Calculated properties

* gaseous OAc, name: the neutral radical of the acetato ligand: binary-encounter-Bethe (BEB) theory on Hartree-Fock orbitals with an ωB97M-V threshold (remark: not checked against measurements) total electron-impact ionization cross section at 12 eV 0.0281 Å², total electron-impact ionization cross section at 15 eV 0.301 Å², total electron-impact ionization cross section at 20 eV 1.24 Å², total electron-impact ionization cross section at 30 eV 3.35 Å², total electron-impact ionization cross section at 50 eV 5.54 Å², total electron-impact ionization cross section at 70 eV 6.31 Å²
* InGaZnO4 (amorphous, quench rate = 3 K/ps), In atom (bonded to 6 O at 2.12 to 2.24 Å), pristine structure from quench run 4: r2SCAN (remark: such values missed their lab check, which had only other elements; a learned potential made the glass) quadrupole coupling C_Q of ¹¹⁵In 103 MHz, field-gradient asymmetry η 0.74